{"compound": "CGaTa₂ MAX phase", "system": "Y incorporated on the Ta sublattice (Y_Ta), 1 out of 16", "method": "DFT (PBEsol)", "substitutional energy [eV]": 0.42}
{"compound": "As₂In₄NP", "space_group": "P4̄2m, no. 111", "system": "Ge incorporated on the As sublattice (Ge_As), 1 out of 8", "method": "hybrid DFT (HSE06)", "substitutional energy [eV]": 1.60}